First-principles data

Crystal & Space group & System & measured & Theory & Remark & Surface energy per unit area [J m⁻²] \\
\hline
SnSi2CGe2 & Imm2 & (010) surface, 7.7 Å film & - & PET-OMat-S (machine-learned potential) & - & 0.94 \\
Sc5InN6 & C2/m & (100) surface, 14.3 Å film & - & PET-MAD-S 1.6 (machine-learned potential) & - & 2.96 \\
Bi2O3 & R-3c & (0001) surface, 9.2 Å film & - & PBE+D3(BJ) & doubtful: it includes the strain energy of another functional's geometry & 0.50 \\
B2 AlCo (110) surface & - & 12.0 Å thick film & - & vdW-DF-cx & doubtful: it includes the strain energy of another functional's geometry & 2.55 \\
rock-salt CaSe (110) surface & Fm$\bar{3}$m & 8.4 Å thick film & - & revTPSS & - & 0.82 \\
PdPtSi$_2$ (010) surface & Pmc2$_1$ & 12.2 Å thick film & - & PET-OMAD-S (machine-learned potential) & - & 2.12 \\
Hg3In & Pmmn & (100) surface, 8.5 Å film & - & PBEsol & doubtful: it includes the strain energy of another functional's geometry & 0.39 \\
chalcopyrite CdSiAs2 & I-42d & (110) surface, 8.5 Å film & - & PBEsol & doubtful: it includes the strain energy of another functional's geometry & 0.63 \\
Ni$_2$CoSi$_6$ (100) surface & I4/mmm & 5.7 Å thick film & - & PBEsol & - & 1.75 \\
Al$_{12}$Mo (001) surface & Im$\bar{3}$ & 3.8 Å thick film & - & SevenNet-l3i5 (machine-learned potential) & - & 1.14 \\
MgPdO2 & R-3m & (10-10) surface, 4.4 Å film & - & PBEsol & - & 0.90 \\
antifluorite Rb$_2$S (111) surface & Fm$\bar{3}$m & 13.6 Å thick film & - & PBE+D4 & doubtful: it includes the strain energy of another functional's geometry & 0.16 \\
Al$_2$CaC$_2$ (110) surface & P2/m & 10.0 Å thick film & - & RPBE & doubtful: it includes the strain energy of another functional's geometry & 0.35 \\
Na$_2$KSbS$_4$ (001) surface & I$\bar{4}$2m & 11.7 Å thick film & - & PBEsol & - & 0.20 \\
ZnCdMgTe$_3$ (10$\bar{1}$0) surface & P6$_3$mc & 7.7 Å thick film & - & revPBE & doubtful: it includes the strain energy of another functional's geometry & 0.19 \\
HgCdSe$_2$ (11$\bar{2}$0) surface & P3m1 & 8.7 Å thick film & - & LDA & doubtful: it includes the strain energy of another functional's geometry & 0.37 \\
zinc-blende GaAs (110) surface & F$\bar{4}$3m & 6.0 Å thick film & surface energy 0.86 J/m² (zinc-blende, (110) face) & PBEsol & - & 0.73 \\
wurtzite AlN & P63mc & (10-10) surface, 13.5 Å film & - & PET-OMAD-S (machine-learned potential) & - & 2.26 \\
BiAs & C2/m & (100) surface, 3.6 Å film & - & PET-OMAD-S (machine-learned potential) & - & 0.24 \\
Al$_4$GaAs$_5$ (010) surface & Cm & 4.0 Å thick film & - & PBE & doubtful: it includes the strain energy of another functional's geometry & 0.55 \\
hcp Cd (10$\bar{1}$0) surface & - & 10.2 Å thick film & Cd (phase not stated): mean surface energy 0.675 J/m² (563 to 573 K) & RPBE+D3 & doubtful: it includes the strain energy of another functional's geometry & 0.49 \\
AlGa$_2$AsSb$_2$ (11$\bar{2}$0) surface & P3m1 & 6.4 Å thick film & - & PBEsol & - & 0.61 \\
Sc3In & Pm-3m & (111) surface, 5.2 Å film & - & PBEsol & - & 1.28 \\
SnTiO$_4$ (010) surface & Cmmm & 13.4 Å thick film & - & LDA & - & 0.95 \\